DFT results

r2SCAN run on tetragonal MnPd4 (I4/m) finished: 11 component of the elastic stiffness tensor in Voigt notation = 223 GPa, 12 component of the elastic stiffness tensor in Voigt notation = 128 GPa, 13 component of the elastic stiffness tensor in Voigt notation = 147 GPa, 33 component of the elastic stiffness tensor in Voigt notation = 203 GPa, 44 component of the elastic stiffness tensor in Voigt notation = 85.2 GPa, 66 component of the elastic stiffness tensor in Voigt notation = 65.1 GPa
r2SCAN+rVV10 run on triclinic C12H14ClNO2S (P-1) finished: per-atom electron population of the occupied N(2p) states = 3.8, occupied N 2p band centre relative to the VBM = -3.20 eV, per-atom electron population of the occupied S(3p) states = 3.9, occupied S 3p band centre relative to the VBM = -2.34 eV, per-atom electron population of the occupied Cl(3p) states = 5.1, occupied Cl 3p band centre relative to the VBM = -3.07 eV
r2SCAN+U shifted to the HSE06 gap run on triclinic SrZnCr(PO4)2 (P-1) finished: direct optical absorption onset E_onset at 1 μm⁻¹ = 3.81 eV, calculated excess of the optical onset over the energy gap = 0.15 eV, direct optical absorption onset E_onset at 10 μm⁻¹ = 6.51 eV, α_dir(589 nm) = 0.00 per μm, η_max of an ideal 0.5 μm thick solar cell (direct transitions only) = 0.2 %
r2SCAN+rVV10 run on tetragonal La2SnSb4 (P-4m2) finished: N(E_F) = 0.31 per eV per atom
r2SCAN run on tetragonal TiTaB4 (I-4m2) finished: electric field gradient (EFG) V_zz at titanium nuclei = -0.64 ×10²¹ V/m², electric field gradient asymmetry η at the titanium nucleus = 0.00, absolute value of the nuclear quadrupole coupling constant of titanium = 3.85 MHz, highest NQR transition frequency for Ti = 0.825 MHz, electric field gradient (EFG) V_zz at tantalum nuclei = -6.68 ×10²¹ V/m², electric field gradient asymmetry η at the tantalum nucleus = 0.00
r2SCAN run on orthorhombic SrRu2Ga3 (Cmcm), 99Ru Mössbauer resonance finished: Ru isomer shift relative to Ru metal = -0.43 mm/s, Ru Mössbauer quadrupole coupling constant e²qQ = -0.79 mm/s, electric field gradient (EFG) V_zz at ruthenium nuclei = -10.2 ×10²¹ V/m², electric field gradient asymmetry η at the ruthenium nucleus = 0.13
r2SCAN run on tetragonal CrPt12Sn3 (P4/mmm) finished: site-resolved magnetic moment (Cr) = 3.21 Bohr magnetons
r2SCAN run on orthorhombic PdCu14Ge (Amm2) finished: plasma frequency = 5.60 eV, square root of the mean-square Fermi velocity = 6.69 ×10⁵ m/s, interconnect figure of merit ρλ = 11.2 ×10⁻¹⁶ Ω m², min. plasma freq. = 5.58 eV, largest intraband plasma frequency = 5.64 eV, ρλ product along the best axis = 11.0 ×10⁻¹⁶ Ω m²